First-principles data

r2SCAN predicts that hexagonal V-Ir-Be compound VIrBe4 in P63mc has a charge-current spin polarization Pj (majority spin positive) of 46 %, a min. plasma freq. over all directions of 2.30 eV, an ωp (maximum over directions) of 3.11 eV, a ρλ product of 19.3 10⁻¹⁶ Ω m², a product of bulk resistivity and mean free path along the most favourable axis of 17.2 10⁻¹⁶ Ω m² and a worst-axis ρλ product of 25.3 10⁻¹⁶ Ω m².
r2SCAN gives rhombohedral Ni-Pd compound Ni3Pd4 in R-3m a charge-current spin polarization Pj (majority spin positive) of 0.00 %, a min. plasma freq. over all directions of 2.21 eV, an ωp (maximum over directions) of 6.37 eV, a ρλ product of 11.2 10⁻¹⁶ Ω m², a product of bulk resistivity and mean free path along the most favourable axis of 8.0 10⁻¹⁶ Ω m² and a worst-axis ρλ product of 57.1 10⁻¹⁶ Ω m².
r2SCAN gives orthorhombic ordered NiSn0.25Ge0.75 in Imm2 a charge-current spin polarization Pj (majority spin positive) of 0.00 %, a min. plasma freq. over all directions of 4.33 eV, an ωp (maximum over directions) of 7.03 eV, a ρλ product of 10.7 10⁻¹⁶ Ω m², a product of bulk resistivity and mean free path along the most favourable axis of 6.9 10⁻¹⁶ Ω m² and a worst-axis ρλ product of 16.9 10⁻¹⁶ Ω m².
r2SCAN predicts that trigonal Ag-In compound Ag2In3 in P-3m1 has a charge-current spin polarization Pj (majority spin positive) of 0.00 %, a min. plasma freq. over all directions of 7.27 eV, an ωp (maximum over directions) of 7.48 eV, a ρλ product of 11.5 10⁻¹⁶ Ω m², a product of bulk resistivity and mean free path along the most favourable axis of 11.0 10⁻¹⁶ Ω m² and a worst-axis ρλ product of 11.7 10⁻¹⁶ Ω m².
r2SCAN predicts that trigonal Rh-In compound Rh2In3 in P-3m1 has a charge-current spin polarization Pj (majority spin positive) of 0.00 %, a min. plasma freq. over all directions of 5.12 eV, an ωp (maximum over directions) of 5.82 eV, a ρλ product of 10.1 10⁻¹⁶ Ω m², a product of bulk resistivity and mean free path along the most favourable axis of 9.2 10⁻¹⁶ Ω m² and a worst-axis ρλ product of 12.6 10⁻¹⁶ Ω m².
r2SCAN gives tetragonal iridium silicide (Ir3Si) in I4/mcm a charge-current spin polarization Pj (majority spin positive) of 0.00 %, a min. plasma freq. over all directions of 2.44 eV, an ωp (maximum over directions) of 2.82 eV, a ρλ product of 19.4 10⁻¹⁶ Ω m², a product of bulk resistivity and mean free path along the most favourable axis of 18.4 10⁻¹⁶ Ω m² and a worst-axis ρλ product of 19.9 10⁻¹⁶ Ω m².
r2SCAN predicts that rhombohedral Sc2SbS in R-3m has a charge-current spin polarization Pj (majority spin positive) of 0.00 %, a min. plasma freq. over all directions of 3.04 eV, an ωp (maximum over directions) of 4.23 eV, a ρλ product of 17.2 10⁻¹⁶ Ω m², a product of bulk resistivity and mean free path along the most favourable axis of 14.5 10⁻¹⁶ Ω m² and a worst-axis ρλ product of 27.1 10⁻¹⁶ Ω m².
r2SCAN+rVV10 predicts that cubic lithium cadmium germanide (Li2CdGe) in Fm-3m has a charge-current spin polarization Pj (majority spin positive) of 0.00 %, an RMS Fermi velocity vF,rms of 9.17 10⁵ m/s, a min. plasma freq. over all directions of 6.51 eV, a ρλ product of 11.5 10⁻¹⁶ Ω m², a product of bulk resistivity and mean free path along the most favourable axis of 11.5 10⁻¹⁶ Ω m² and a worst-axis ρλ product of 11.5 10⁻¹⁶ Ω m².
r2SCAN predicts that cubic Ti3Sb has a charge-current spin polarization Pj (majority spin positive) of 15 %, a min. plasma freq. over all directions of 2.90 eV, an ωp (maximum over directions) of 2.90 eV, a ρλ product of 19.6 10⁻¹⁶ Ω m², a product of bulk resistivity and mean free path along the most favourable axis of 19.6 10⁻¹⁶ Ω m² and a worst-axis ρλ product of 19.6 10⁻¹⁶ Ω m².
r2SCAN predicts that orthorhombic lanthanum nickel nitride (La2NiN) in Cmcm has a charge-current spin polarization Pj (majority spin positive) of 0.00 %, a min. plasma freq. over all directions of 1.63 eV, an ωp (maximum over directions) of 4.35 eV, a ρλ product of 19.4 10⁻¹⁶ Ω m², a product of bulk resistivity and mean free path along the most favourable axis of 11.8 10⁻¹⁶ Ω m² and a worst-axis ρλ product of 77.4 10⁻¹⁶ Ω m².
r2SCAN+rVV10 predicts that tetragonal Ba5SbI4 in I4/m has a charge-current spin polarization Pj (majority spin positive) of 0.00 %, an RMS Fermi velocity vF,rms of 6.31 10⁵ m/s, a min. plasma freq. over all directions of 3.35 eV, a ρλ product of 25.6 10⁻¹⁶ Ω m², a product of bulk resistivity and mean free path along the most favourable axis of 21.1 10⁻¹⁶ Ω m² and a worst-axis ρλ product of 28.6 10⁻¹⁶ Ω m².
r2SCAN predicts that AlTi2C MAX phase has a charge-current spin polarization Pj (majority spin positive) of 0.00 %, a min. plasma freq. over all directions of 2.23 eV, an ωp (maximum over directions) of 4.57 eV, a ρλ product of 16.7 10⁻¹⁶ Ω m², a product of bulk resistivity and mean free path along the most favourable axis of 12.4 10⁻¹⁶ Ω m² and a worst-axis ρλ product of 53.4 10⁻¹⁶ Ω m².
r2SCAN+rVV10 predicts that tetragonal niobium telluride (Nb3Te2) in I4/mmm has a charge-current spin polarization Pj (majority spin positive) of 0.00 %, an RMS Fermi velocity vF,rms of 5.45 10⁵ m/s, a min. plasma freq. over all directions of 1.53 eV, a ρλ product of 17.5 10⁻¹⁶ Ω m², a product of bulk resistivity and mean free path along the most favourable axis of 12.4 10⁻¹⁶ Ω m² and a worst-axis ρλ product of 95.0 10⁻¹⁶ Ω m².
r2SCAN+rVV10 predicts that cubic bismuth platinum selenide (BiPtSe) in P213 has a charge-current spin polarization Pj (majority spin positive) of 0.00 %, an RMS Fermi velocity vF,rms of 4.77 10⁵ m/s, a min. plasma freq. over all directions of 3.46 eV, a ρλ product of 21.3 10⁻¹⁶ Ω m², a product of bulk resistivity and mean free path along the most favourable axis of 21.3 10⁻¹⁶ Ω m² and a worst-axis ρλ product of 21.3 10⁻¹⁶ Ω m².
r2SCAN+rVV10 predicts that monoclinic ZrHSe in Cm has a charge-current spin polarization Pj (majority spin positive) of 0.00 %, an RMS Fermi velocity vF,rms of 2.43 10⁵ m/s, a min. plasma freq. over all directions of 0.51 eV, a ρλ product of 192.6 10⁻¹⁶ Ω m², a product of bulk resistivity and mean free path along the most favourable axis of 118.6 10⁻¹⁶ Ω m² and a worst-axis ρλ product of 525.9 10⁻¹⁶ Ω m².
r2SCAN+rVV10 gives orthorhombic Sc5Sb4Te in Immm a charge-current spin polarization Pj (majority spin positive) of 0.00 %, an RMS Fermi velocity vF,rms of 5.94 10⁵ m/s, a min. plasma freq. over all directions of 2.79 eV, a ρλ product of 32.9 10⁻¹⁶ Ω m², a product of bulk resistivity and mean free path along the most favourable axis of 28.7 10⁻¹⁶ Ω m² and a worst-axis ρλ product of 38.2 10⁻¹⁶ Ω m².
r2SCAN gives monoclinic Mg-Cd-Tl compound Mg6Cd3Tl in P21/m a charge-current spin polarization Pj (majority spin positive) of 0.00 %, a min. plasma freq. over all directions of 4.65 eV, an ωp (maximum over directions) of 5.37 eV, a ρλ product of 17.0 10⁻¹⁶ Ω m², a product of bulk resistivity and mean free path along the most favourable axis of 15.2 10⁻¹⁶ Ω m² and a worst-axis ρλ product of 20.0 10⁻¹⁶ Ω m².
r2SCAN predicts that monoclinic Y-Ru compound Y5Ru in C2/m has a charge-current spin polarization Pj (majority spin positive) of 0.00 %, a min. plasma freq. over all directions of 1.58 eV, an ωp (maximum over directions) of 2.23 eV, a ρλ product of 34.5 10⁻¹⁶ Ω m², a product of bulk resistivity and mean free path along the most favourable axis of 25.3 10⁻¹⁶ Ω m² and a worst-axis ρλ product of 44.4 10⁻¹⁶ Ω m².
r2SCAN+rVV10 gives rhombohedral strontium nitride (Sr2N) in R-3m a charge-current spin polarization Pj (majority spin positive) of 0.00 %, an RMS Fermi velocity vF,rms of 5.14 10⁵ m/s, a min. plasma freq. over all directions of 1.00 eV, a ρλ product of 36.8 10⁻¹⁶ Ω m², a product of bulk resistivity and mean free path along the most favourable axis of 25.8 10⁻¹⁶ Ω m² and a worst-axis ρλ product of 253.7 10⁻¹⁶ Ω m².
r2SCAN gives tetragonal scandium zirconium silicide (ScZr2Si2) in P4/mbm a charge-current spin polarization Pj (majority spin positive) of 22 %, a min. plasma freq. over all directions of 2.41 eV, an ωp (maximum over directions) of 2.71 eV, a ρλ product of 21.8 10⁻¹⁶ Ω m², a product of bulk resistivity and mean free path along the most favourable axis of 18.9 10⁻¹⁶ Ω m² and a worst-axis ρλ product of 23.7 10⁻¹⁶ Ω m².
r2SCAN gives monoclinic Sr-Rh compound Sr5Rh2 in C2/c a charge-current spin polarization Pj (majority spin positive) of 0.00 %, a min. plasma freq. over all directions of 1.68 eV, an ωp (maximum over directions) of 2.26 eV, a ρλ product of 41.4 10⁻¹⁶ Ω m², a product of bulk resistivity and mean free path along the most favourable axis of 34.4 10⁻¹⁶ Ω m² and a worst-axis ρλ product of 61.6 10⁻¹⁶ Ω m².
r2SCAN predicts that trigonal Sc-Rh-In compound Sc2Rh3In in P-3m1 has a charge-current spin polarization Pj (majority spin positive) of 0.00 %, a min. plasma freq. over all directions of 2.06 eV, an ωp (maximum over directions) of 2.17 eV, a ρλ product of 45.8 10⁻¹⁶ Ω m², a product of bulk resistivity and mean free path along the most favourable axis of 43.9 10⁻¹⁶ Ω m² and a worst-axis ρλ product of 50.1 10⁻¹⁶ Ω m².
r2SCAN+rVV10 predicts that MoSi2-type PdTi2 in I4/mmm has a charge-current spin polarization Pj (majority spin positive) of 0.00 %, an RMS Fermi velocity vF,rms of 4.77 10⁵ m/s, a min. plasma freq. over all directions of 4.00 eV, a ρλ product of 11.1 10⁻¹⁶ Ω m², a product of bulk resistivity and mean free path along the most favourable axis of 10.0 10⁻¹⁶ Ω m² and a worst-axis ρλ product of 14.3 10⁻¹⁶ Ω m².
r2SCAN predicts that tetragonal Sr-Co-Al compound Sr2CoAl8 in P4/mmm has a charge-current spin polarization Pj (majority spin positive) of 0.00 %, a min. plasma freq. over all directions of 2.31 eV, an ωp (maximum over directions) of 4.69 eV, a ρλ product of 19.8 10⁻¹⁶ Ω m², a product of bulk resistivity and mean free path along the most favourable axis of 14.9 10⁻¹⁶ Ω m² and a worst-axis ρλ product of 55.3 10⁻¹⁶ Ω m².
r2SCAN gives orthorhombic titanium nitride (Ti4N) in Cmmm a charge-current spin polarization Pj (majority spin positive) of 0.00 %, a min. plasma freq. over all directions of 2.21 eV, an ωp (maximum over directions) of 3.45 eV, a ρλ product of 19.8 10⁻¹⁶ Ω m², a product of bulk resistivity and mean free path along the most favourable axis of 12.4 10⁻¹⁶ Ω m² and a worst-axis ρλ product of 29.7 10⁻¹⁶ Ω m².
r2SCAN+rVV10 predicts that hexagonal Ba-Rh-Cu compound Ba2RhCu in P63/mmc has a charge-current spin polarization Pj (majority spin positive) of 0.00 %, an RMS Fermi velocity vF,rms of 4.24 10⁵ m/s, a min. plasma freq. over all directions of 1.76 eV, a ρλ product of 52.3 10⁻¹⁶ Ω m², a product of bulk resistivity and mean free path along the most favourable axis of 35.9 10⁻¹⁶ Ω m² and a worst-axis ρλ product of 67.7 10⁻¹⁶ Ω m².
r2SCAN predicts that YAgSi in P-62m has a charge-current spin polarization Pj (majority spin positive) of 0.00 %, a min. plasma freq. over all directions of 0.99 eV, an ωp (maximum over directions) of 1.79 eV, a ρλ product of 99.4 10⁻¹⁶ Ω m², a product of bulk resistivity and mean free path along the most favourable axis of 61.5 10⁻¹⁶ Ω m² and a worst-axis ρλ product of 143.8 10⁻¹⁶ Ω m².
r2SCAN+rVV10 predicts that orthorhombic Ba-Pd-Cd compound BaPd2Cd in Pmmn has a charge-current spin polarization Pj (majority spin positive) of 0.00 %, an RMS Fermi velocity vF,rms of 6.50 10⁵ m/s, a min. plasma freq. over all directions of 2.33 eV, a ρλ product of 21.5 10⁻¹⁶ Ω m², a product of bulk resistivity and mean free path along the most favourable axis of 13.4 10⁻¹⁶ Ω m² and a worst-axis ρλ product of 51.2 10⁻¹⁶ Ω m².
r2SCAN predicts that cubic Sc-Os-Zn compound Sc2OsZn in Fm-3m has a charge-current spin polarization Pj (majority spin positive) of 0.00 %, a min. plasma freq. over all directions of 4.55 eV, an ωp (maximum over directions) of 4.55 eV, a ρλ product of 13.4 10⁻¹⁶ Ω m², a product of bulk resistivity and mean free path along the most favourable axis of 13.4 10⁻¹⁶ Ω m² and a worst-axis ρλ product of 13.4 10⁻¹⁶ Ω m².
r2SCAN predicts that V2GaN in P63/mmc has a charge-current spin polarization Pj (majority spin positive) of 0.00 %, a min. plasma freq. over all directions of 1.94 eV, an ωp (maximum over directions) of 3.10 eV, a ρλ product of 15.0 10⁻¹⁶ Ω m², a product of bulk resistivity and mean free path along the most favourable axis of 12.3 10⁻¹⁶ Ω m² and a worst-axis ρλ product of 27.1 10⁻¹⁶ Ω m².
r2SCAN predicts that rhombohedral strontium selenide (Sr4Se3) in R-3m has a charge-current spin polarization Pj (majority spin positive) of 0.00 %, a min. plasma freq. over all directions of 0.50 eV, an ωp (maximum over directions) of 1.23 eV, a ρλ product of 131.7 10⁻¹⁶ Ω m², a product of bulk resistivity and mean free path along the most favourable axis of 95.5 10⁻¹⁶ Ω m² and a worst-axis ρλ product of 547.1 10⁻¹⁶ Ω m².
r2SCAN predicts that BaCuP in P63/mmc has a charge-current spin polarization Pj (majority spin positive) of 0.00 %, a min. plasma freq. over all directions of 1.00 eV, an ωp (maximum over directions) of 1.60 eV, a ρλ product of 103.5 10⁻¹⁶ Ω m², a product of bulk resistivity and mean free path along the most favourable axis of 86.3 10⁻¹⁶ Ω m² and a worst-axis ρλ product of 171.9 10⁻¹⁶ Ω m².